Calculated properties

Ta2N (P-3m1), free-standing 0.44 nm diameter [10-10] nanowire, 6 atoms per repeat, as Ta4N2, 300 K, current along the wire | r2SCAN meta-GGA (remark: not checked against measurements; magnetic here, unlike the bulk, perhaps spuriously; functionals differ widely on its moments; gapped, so only thermal carriers conduct and the value is very unsure) | ballistic conductance 0.111 G₀ | area-normalized ballistic conductance 0.0571 ×10¹⁵ S/m² | Sharvin conductance per unit area relative to the bulk value 0.0808 | relative conductivity σ/σ_bulk (constant-τ approximation, same τ for both) 0.0389
Re (P6₃/mmc), free-standing [101̄0] NW (diameter 0.77 nm), 15 atoms/cell, 300 K, I ∥ wire axis | RPBE on rescaled r2SCAN geometries (remark: not checked against measurements) | ballistic conductance for a Fermi level shift of -0.2 eV 4.21 G₀ | ballistic conductance for a Fermi level shift of -0.1 eV 2.84 G₀ | ballistic conductance for a Fermi level shift of +0.1 eV 4.88 G₀ | ballistic conductance for a Fermi level shift of +0.2 eV 5.29 G₀